Computed values

| compound | symmetry | case | functional | remark | result |
|---|---|---|---|---|---|
| rhombohedral LaAlO3 | R-3c | F on O's site next to a vacancy of Al, charge -2, atom: F with 1 Al at 1.87 Å and 4 La at 2.53 to 2.78 Å, part of the defect | PBEsol ΔSCF on r2SCAN geometries | such values missed their lab check, which had only other elements | F 1s binding energy minus that of fluorine substituting for oxygen in charge state +1 -1.02 eV |
| diamond-cubic germanium | - | As-vacancy pair (As(Ge)–V(Ge)), lowest-energy configuration for each charge state | DD-r2SCAN | the spin is unsure | algebraically smallest eigenvalue of P_ij, the elastic dipole tensor, in the -1 charge state with E_F at the valence-band edge (positive if the crystal expands) -10.5 eV; intermediate principal value of the elastic dipole tensor (positive = expansive) for charge state -1, Fermi level at the VBM -10.5 eV; highest elastic dipole principal value for the defect with charge -1, Fermi level at the top of the valence band (expansion positive) -0.9 eV |
| solid Fe(tmeda)(hfac)2 | - | molecular crystal, SG C2/c, 2 f.u./primitive cell | rev-vdW-DF2 | - | lowest zone-centre optical phonon wavenumber 14 cm^-1 |
| reaction 0.3617 W(s) + H2O(g) → 0.02128 W17O47(s) + H2(g) | - | - | rev-vdW-DF2 | not checked against measurements | electronic reaction energy ΔE_r -0.67 eV; free energy of reaction, ΔG_r, at 200 °C and a partial pressure of 1 bar for each gas -0.65 eV; free energy of reaction, ΔG_r, at 300 °C and a partial pressure of 1 bar for each gas -0.61 eV; free energy of reaction, ΔG_r, at 400 °C and a partial pressure of 1 bar for each gas -0.58 eV |
| reaction Ru(hfac)2(CO)2* → Ru(hfac)2(CO)* + CO* on Ru(0001) precovered with 3.8 CO per nm² | - | 1.59 nm² cell, hfac: hexafluoroacetylacetonate | harmonic transition-state theory on r2SCAN+rVV10//rev-vdW-DF2 | the same calculation in rev-vdW-DF2 missed its lab check on clean surfaces' barriers; any barrier to entering the layer is left out; may be too fast, as any rise to the separated fragments isn't counted | log10 of the reactive uptake coefficient at 300 °C, excluding site blocking by the layer 0.0 |
| Cu | Fm-3m | solute Ge on the (111) surface, unreconstructed, with the A step (close-packed, with a square microfacet), on the vicinal (557) surface with terraces 12.4 Å wide, one Ge per 7.6 Å of step, with Ge in place of a top-layer Cu atom at the step's foot | DFT-PBEsol | converged only to about 0.04 eV | WF shift vs. the pristine surface 0.05 eV |
| monoclinic ZrO2 | P21/c | N on O's site next to Ti on Zr's site, charge 0, spin 1/2, on the O site with 3 Zr at a mean 2.09 Å, about C1 symmetry, nucleus: O with 3 Zr at 2.05 to 2.16 Å, 2.83 Å from the atom with the most spin | r2SCAN on HSE06 geometries | this charge is never the stable one; in a test radical the isotropic part was over 25% off the all-electron value | ¹⁷O Fermi contact term -6.60 MHz; anisotropic part b of the ¹⁷O hyperfine interaction (A∥ = a_iso + 2b) -4.41 MHz |
| monoclinic gallia | - | Be-Li pair (Be(Ga)–Li(i)), charge +1, spin 1/2, on the Ga site with 4 O at a mean 1.84 Å, about Cs symmetry, nucleus: Ga with 5 O at 1.82 to 1.99 Å and 1 Li at 2.36 Å, 2.35 Å from the atom with the most spin | PBEsol on HSE06 geometries | - | ⁶⁹Ga nuclear quadrupole coupling eQV_zz/h 5.55 MHz; Voronoi atomic spin population ρ 0.000 electrons |
| a-SiO2 at a surface coverage of 4.1 OH/nm² | - | reaction O-H* + O-B(OEt)2* → (O)2B(OEt)* + EtOH (later ligand exchange; following O-H* + B(OEt)3 → O-B(OEt)2* + EtOH; the grafted B is bonded to one O of the surface), 1.45 nm² surface cell | transition-state theory on HSE06-D3(BJ)//r2SCAN+rVV10 with a ωB97M-V cluster correction | r2SCAN+rVV10 missed its lab check on barriers; one patch of a glass that a learned potential made | decadic logarithm of the unimolecular rate constant in s⁻¹ for barrier crossing at 100 °C -1.4; decadic logarithm of the unimolecular rate constant in s⁻¹ for barrier crossing at 200 °C 1.2; decadic logarithm of the unimolecular rate constant in s⁻¹ for barrier crossing at 300 °C 2.9; decadic logarithm of the unimolecular rate constant in s⁻¹ for barrier crossing at 400 °C 4.2 |
| the reaction MoH2Cp2* → MoHCp2* + H* on Mo(321) precovered with 6.6 CO per nm² | - | 1.67 nm² cell | r2SCAN+rVV10//rev-vdW-DF2 | the same calculation in rev-vdW-DF2 missed its lab check on clean surfaces' barriers | transition-state energy relative to the gas-phase reactant -3.31 eV; change in apparent activation energy relative to the clean surface, both measured from the gas phase 1.70 eV |
| iron monoaluminide (FeAl) | Pm-3m | (100) surface plane, 17.0 Å slab, cut between atomic planes 1.42 Å apart, with Fe outermost on one side and Al on the other, reconstructed in a cell of 5.68 × 5.68 Å, on the side cut with Al outermost, for the Fe atom 1.21 Å below the outermost atom | DFT (r2SCAN) | a lower, probably false magnetic state was set aside | partial charge from Bader analysis -2.47 e; d_min(Fe-Al) 2.345 Å |
| interstitial H in a non-crystalline Ga-Sn-Zn mixed oxide (Ga:Sn:Zn = 1:2:4 by moles of metal) | - | per-site values, averaged | DFT (r2SCAN) | a learned potential made the glass; not checked against measurements; leaves out levels buried in the valence band, so may be too shallow | filled defect level E_d − E_CBM (Kohn-Sham), charge -1, as a hydroxyl beside two trapped electrons -0.53 eV |
| non-crystalline In–Ga–Zn oxide with [In]:[Ga]:[Zn] = 2:3:1 | - | Ga atom (with a share of the trapped electrons; neighbours O at 1.86, 1.90 and 1.93 Å; nearest metal In at 2.69 Å; 4.2 Å from the defect) at an O vacancy holding one H (charge -1; as H on metal; the missing O was bonded to 1 In, 1 Ga and 2 Zn; nearest metals Zn at 1.8 Å, Zn at 1.9 Å, Ga at 2.1 Å, In at 2.4 Å and In at 3.4 Å) | DFT (r2SCAN) | not checked against measurements; a learned potential made the glass; metals trap two of the electrons, and in HSE06 such forms are almost never as stable as charge +1; without the cell's charged background, about 0.2 eV higher per unit of positive charge; with the core hole its sign may differ | initial-state Ga 1s core-level shift (CLS) from the mean Ga binding energy in the defect-free film -0.07 eV; initial-state chemical shift of the Ga 1s XPS binding energy from the same atom's defect-free value -0.44 eV |
| diamond (110) (H-terminated apart from the reacting site) | - | reaction SiH2(g) → SiH2* (addition to dangling bonds; the Si atom bridges the two sites) at two bonded surface atoms (bare C and bare C), surface cell area 1.07 nm² | ωB97M-V//r2SCAN+rVV10 | not checked against measurements; a structure isn't fully relaxed | ΔE_rxn from the separated reactants to the product -3.36 eV |
| alpha-aluminium oxide | - | Mo interstitial defect (Mo(i)), charge +2, spin 1, about S6 symmetry, nucleus: Al with 6 O at 1.81 to 2.03 Å, 2.88 Å from the atom with the most spin, mean of 6 alike | hybrid DFT (HSE06) | - | aluminum-27 nuclear quadrupole coupling eQV_zz/h -2.47 MHz; asymmetry parameter of the electric-field-gradient (EFG) tensor 0.83; Voronoi atomic spin population ρ 0.004 electrons; s-orbital spin population in the atom's PAW sphere 0.001 electrons; atomic d spin population ρ_d (PAW sphere) 0.001 electrons |
| ordered Ga0.75Al0.25P | P-43m | substitutional Pb impurity at the Ga site (Pb(Ga)), alloy with ordered site occupancies | DD-RSH-CAM | this method missed its lab check on levels | PL FWHM (300 K, hole capture, initial charge 0) 0.26 eV |
| hydroxylated rutile SnO2(110) with terminal OH groups at 4.7 per nm² and bridging OH groups at 4.7 per nm² | - | Ti atom (in Cl3Ti; bonded to 3 Cl, and to 2 O of the surface) of the adsorbed product of the step O-H* + TiCl4 → O-TiCl3* + HCl, at a coverage of 0.78/nm² | HSE06 ΔSCF on r2SCAN+rVV10 geometries | its lab check passed, but had no case like this; its calibration, in a metal, may not carry over; the product may have lower forms; less sure for a transition metal in a compound | Ti 2p3/2 BE (vs. E_vac of the adsorbate-free surface, one-point calibration to experiment) 462.89 eV |
| MgAl2O4 spinel | Fd-3m | Ir on Mg's site, with the pure elements as reservoirs | rev-vdW-DF2 with HSE06 band edges | not checked against measurements | energy of defect formation with the Fermi level at the gap centre 9.37 eV; defect charge state q (E_F at midgap) 0.00 e |
| the aqueous cleavage of the Si-O bond of Si(OH)2F-OSi(OH)3 (a cluster model of SiO2) by water | - | 2 further explicit waters, in pure water, an alternative to the lowest path found, associative path | PBE0-D3(BJ)/SMD//B3LYP-D4 | this method missed its lab check | largest free energy barrier at 25 °C measured from the reactants or any preceding minimum 59.1 kJ mol⁻¹ |
| reaction Zr(CH3)2Cp2* → Zr(CH2)(CH3)Cp2* + H* on Si-terminated ZrSi2(021) (axes c < a < b) | - | - | r2SCAN+rVV10//rev-vdW-DF2 | the same calculation in rev-vdW-DF2 missed its lab check | activation energy from the adsorbed reactant 0.69 eV; transition-state energy relative to the gas-phase reactant -0.73 eV |
| aqueous oxidation of the Ge-H bond of GeH2(SiH3)-H (a SiGe cluster model) by H2O2 with HCl | - | one-step oxidation by 1 molar preassociated etchant with 3 added explicit waters | ωB97M-V/C-PCM//B3LYP-D4 | this method missed its lab check; probably too high, as this functional overestimates saddles with a long O-O bond | ΔG_TS vs. isolated reactants (Ge–O + H–O formation, Ge–H + O–O scission, T = 25 °C) 132.7 kJ mol⁻¹ |
| In on Hf's site near the interface of amorphous HfO2 on amorphous InGa3Zn2O8 | - | 0.6 Å into the amorphous HfO2 from interface 2, at a site bonded to 6 O | DFT (r2SCAN) | one site in one model; shallow levels aren't counted; includes a wider rearrangement of the stack | equilibrium trap charge state with E_F at E_v of a-InGa3Zn2O8 1 e; stable charge state at the CBM of amorphous InGa3Zn2O8 -1 e |
| amorphous Si3N4 with 4.3 NH2 and 4.3 NH per nm² | - | band of the symmetric N-H stretch of NH2 bonded to Si (2 modes per cell) at the reacting site before the step N-H* + HfCl4 → N-HfCl3* + HCl, 1.2 nm² cell | DFT-PBEsol | not checked against measurements; one small patch, and a learned potential made the glass | out-of-plane IR intensity per cell 5.5 km/mol |
| amorphous Ga-Zn-O with Ga:Zn = 1:5 | - | H atom (neighbours Zn at 1.64 Å (which has 2 O), Ga at 1.83 Å (4 O), Zn at 2.20 Å (3 O); nearest O at 2.35 and 2.61 Å) at an O vacancy holding one H (charge -1; as H on metal; the missing O was bonded to 1 Ga and 3 Zn; nearest metals Zn at 1.6 Å, Zn at 2.2 Å, Zn at 2.2 Å, Ga at 2.3 Å and Zn at 3.3 Å) | HSE06 on r2SCAN geometries | such values missed their lab check, which had only other elements; a learned potential made the glass; it may ionize in a larger cell; metals trap two of the electrons, and in HSE06 such forms are almost never as stable as charge +1 | quadrupolar coupling C_Q(²H) 0.064 MHz; EFG tensor asymmetry 0.52 |